{"formula": "α-cristobalite SiO2(101) surface with 4.9 single silanol groups/nm²", "case": "reaction O-H* + O-Sn(NMe2)3* → (O)2Sn(NMe2)2* + HNMe2 (later ligand exchange; following O-H* + Sn(NMe2)4 → O-Sn(NMe2)3* + HNMe2; the grafted Sn is bonded to one O of the surface), computational cell spanning 1.63 nm^2", "xc": "HSE06-D3(BJ)//r²SCAN+rVV10", "remark": "not checked against measurements", "reaction energy (to the separated products) [eV]": 0.04, "reaction energy (to the separated products, at the best site found) [eV]": -0.09, "reaction energy (to the adsorbed products, before desorption) [eV]": -0.07, "desorption energy of the gaseous product [eV]": 0.12}
{"formula": "the reaction CH3CH2I* → C2H5* + I* on Mo(110) precovered with 10.7 CO per nm²", "case": "1.12 nm² cell", "xc": "optB88-vdW//rev-vdW-DF2", "remark": "not checked against measurements", "reaction energy (each species adsorbed separately) [eV]": -0.59}
{"formula": "the reaction C2H2* → 2 CH* on Al-terminated θ-CuAl2(001) precovered with 5.5 N per nm²", "case": "1.46 nm² cell", "xc": "r²SCAN+rVV10//rev-vdW-DF2", "remark": "not checked against measurements; the surface itself rearranges; the layer rearranges into a higher form than its reference, and a lower one may exist; an adsorbed state may be short-lived", "reaction energy (each species adsorbed separately) [eV]": -1.06}
{"formula": "reaction Al(N(CH3)2)2(Cp)* → Al(N(CH3)2)2* + (Cp)* on Al-terminated NiAl(100)", "xc": "rev-vdW-DF2", "remark": "this method puts whole depositions too far uphill; an adsorbate's ring lies on the surface, and has nearly left its metal", "reaction energy (each species adsorbed separately) [eV]": -0.37}
{"formula": "Na2Si2O5 in non-crystalline form", "case": "reaction Na-O + NH3 → Na-NH2 + H-O of one molecule with one Na-O bond, for cleavage of one typical Na–O bond of length 2.24 Å, Na center bound to 5 O, departing O bound to 1 Si and 3 Na, angles at O of 86°, 116° and 120° to the bond", "xc": "r²SCAN on r²SCAN+rVV10 geometries", "remark": "the same calculation in r2SCAN+rVV10 missed its lab check on reaction energies; a learned potential made the glass; other bonds change too; the search is unsure in glasses with a metal; the attacked bond doesn't fully break; includes a lasting rearrangement of the glass", "reaction energy (from the free gas and the empty glass, negative if favourable) [eV]": 1.50}
{"formula": "clean Cu(111)", "case": "reaction Cl* + H* → HCl (ligand's removal by adsorbed hydrogen; following HCl → Cl* + H*), 0.88 nm² simulation cell", "xc": "RPBE//r²SCAN+rVV10", "remark": "not checked against measurements", "reaction energy (to the separated products) [eV]": 0.61, "reaction energy (to the adsorbed products, before desorption) [eV]": 0.73, "desorption energy of the gaseous product [eV]": -0.12}
{"formula": "Cl transfer to the surface (SiHCl3* → SiHCl2* + Cl*) on the Si-terminated TaSi2(10-12) slab with a preadsorbed Br layer of 7.9 atoms nm⁻²", "case": "periodic surface cell of 1.53 square nanometres", "xc": "RPBE//rev-vdW-DF2", "remark": "not checked against measurements; the surface itself rearranges; the layer rearranges into a lower form than its reference; the layer rearranges into a higher form than its reference, and a lower one may exist; the layer has a lower arrangement that the search missed; may include a further rebuilding of the surface", "reaction energy (each species adsorbed separately) [eV]": 2.52}
{"formula": "hydroxylated m-ZrO2(-111) (4.5 bridging OH nm⁻²)", "case": "reaction O-H* + O-Zr(NEt2)3* → (O)2Zr(NEt2)2* + HNEt2 (later ligand exchange; following O-H* + Zr(NEt2)4 → O-Zr(NEt2)3* + HNEt2; the grafted Zr is bonded to two O of the surface), computational cell spanning 1.33 nm^2", "xc": "HSE06-D3(BJ)//r²SCAN+rVV10", "remark": "not checked against measurements", "reaction energy (to the separated products, at the best site found) [eV]": 0.68, "reaction energy (to the adsorbed products, before desorption) [eV]": 0.72}
{"formula": "dissociation step *HfH(NH2)Cl2 → *HfHCl2 + *NH2 on the (100) facet of HfN terminated by both Hf and N", "xc": "rev-vdW-DF2", "remark": "this method puts whole depositions too far uphill", "reaction energy (each species adsorbed separately) [eV]": 1.24}
{"formula": "surface reaction CHCHCHCHC_ads → CHCHCHC_ads + CH_ads over Pt(111)", "xc": "r²SCAN+rVV10//rev-vdW-DF2", "remark": "not checked against measurements", "reaction energy (each species adsorbed separately) [eV]": 0.03}
{"formula": "SiH4* → SiH3* + H* on the Ni-terminated (100) surface of δ-Ni2Si (b < a < c setting) with 2.9 PF3/nm² preadsorbed", "case": "periodic surface cell of 1.05 square nanometres", "xc": "r²SCAN+rVV10//rev-vdW-DF2", "remark": "not checked against measurements; the layer rearranges into a higher form than its reference, and a lower one may exist", "reaction energy (each species adsorbed separately) [eV]": -0.30}
{"formula": "the reaction SiFCH3* → CH3* + SiF* on Mo/Si-terminated tetragonal MoSi2(110)", "xc": "optB88-vdW//rev-vdW-DF2", "remark": "not checked against measurements", "reaction energy (each species adsorbed separately) [eV]": 0.41}
{"formula": "reaction TiCpCl3* → TiCl3* + (Cp)* on Si/Ti-terminated Ti5Si3(0001)", "xc": "r²SCAN+rVV10//rev-vdW-DF2", "remark": "this method puts whole depositions too far uphill; run without spin, with rev-vdW-DF2's change with spin added; the program warned about an electronic state", "reaction energy (each species adsorbed separately) [eV]": -1.84}
{"formula": "reaction Mo(C6H6)* → Mo(cyclo[CCHCHCHCHCH])* + H* on Si-terminated Mo5Si3(110)", "xc": "rev-vdW-DF2", "remark": "this method puts whole depositions too far uphill", "reaction energy (each species adsorbed separately) [eV]": 0.69}
{"formula": "conversion of surface-bound cyclo[CCH(O)CH2CH2CCHCH2CH2] to cyclo[CCCH2CH2CCH(O)CH2CH2] by O adatoms, with OH* as co-product, on Ir(100)", "xc": "optB88-vdW//rev-vdW-DF2", "remark": "not checked against measurements", "reaction energy (each species adsorbed separately) [eV]": -0.45}
{"formula": "CH3OH(ads) → CH3O(ads) + H(ads) on Rh(111) at an O precoverage of 11.9 nm⁻²", "case": "periodic surface cell of 1.01 square nanometres", "xc": "rev-vdW-DF2", "remark": "not checked against measurements", "reaction energy (each species adsorbed separately) [eV]": 1.15}
{"formula": "bare W(110)", "case": "reaction Et* → CH2=CH2* + H* (ligand's decomposition on a metal; following C2H6 → Et* + H), 1.13 nm² cell", "xc": "r²SCAN+rVV10", "remark": "not checked against measurements", "reaction energy [eV]": -0.47, "reaction energy (to the product, at the best site found) [eV]": -0.78}
{"formula": "Y2Si2O7 in non-crystalline form", "case": "reaction Si-O + NH3 → Si-NH2 + H-O of one molecule with one Si-O bond, for a representative 1.64 Å bond between the Si under attack (bound to 4 O) and the leaving-group O (bound to 2 Si and 1 Y, at 101° and 121° to the bond)", "xc": "PBE0-D3(BJ) on r²SCAN+rVV10 geometries", "remark": "the same calculation in r2SCAN+rVV10 missed its lab check on reaction energies; a learned potential made the glass; other bonds change too; the search is unsure in glasses with a metal; includes a lasting rearrangement of the glass", "reaction energy (from the free gas and the empty glass, negative if favourable) [eV]": 1.26}
{"formula": "reaction Ni(tmeda)Cl2* → Ni(CH3N(CH2)CH2CH2N(CH3)CH3)Cl2* + H* on Al-terminated Ni2Al3(10-11)", "case": "tmeda: tetramethylethylenediamine", "xc": "optB88-vdW//rev-vdW-DF2", "remark": "this method puts whole depositions too far uphill", "reaction energy (each species adsorbed separately) [eV]": -0.32}
{"formula": "H/Si(111) at a coverage of one H on every top-layer Si atom", "case": "etch step (*Si)3Si• + ClF3(g) → (*Si)3SiF + ClF2(g) (the dangling bond taking F from ClF3), lateral cell size: 1.15 nm²", "xc": "r²SCAN+rVV10", "remark": "not checked against measurements; a structure isn't fully relaxed; other bonds change too", "reaction energy (from the separated reactants to the separated products) [eV]": -3.73}
{"formula": "hydroxylated hexagonal La2O3(0001), with 10.0 OH per nm²", "case": "reaction O-H* + AlMe3 → O-AlMe2* + CH4 (first ligand exchange), 1.20 nm² cell", "xc": "ωB97M-V//r²SCAN+rVV10", "remark": "not checked against measurements; other bonds change too", "reaction energy (from the separated reactants to the separated products) [eV]": -3.23, "reaction energy (from the separated reactants to the adsorbed products, before desorption) [eV]": -3.47, "desorption energy of the gaseous product [eV]": 0.23}
{"formula": "reaction Al(CH3)(Cp)* → Al(Cp)* + CH3* on Al-terminated D023-ZrAl3(110)", "xc": "rev-vdW-DF2", "remark": "this method puts whole depositions too far uphill", "reaction energy (each species adsorbed separately) [eV]": -0.07}
{"formula": "CH3OH(a) → CH3O(a) + H(a) on Ru(0001) precovered with 1.3 hexafluoroacetylacetonato ligands/nm²", "case": "1.59 nm² cell, hfac: hexafluoroacetylacetonate", "xc": "rev-vdW-DF2", "remark": "not checked against measurements", "reaction energy (each species adsorbed separately) [eV]": -0.46}
{"formula": "Al2SiO5 in non-crystalline form", "case": "reaction Al-O + HBr → Al-Br + H-O of one molecule with one Al-O bond, at one 2.09 Å bond chosen for a low-lying TS, where the attacked Al has 5 O neighbors and the leaving O has 1 Si and 2 Al, at 92° and 132° to the bond", "xc": "r²SCAN on r²SCAN+rVV10 geometries", "remark": "the same calculation in r2SCAN+rVV10 missed its lab check on reaction energies; a learned potential made the glass; the search is unsure in glasses with a metal", "reaction energy (from the free gas and the empty glass, negative if favourable) [eV]": 0.07}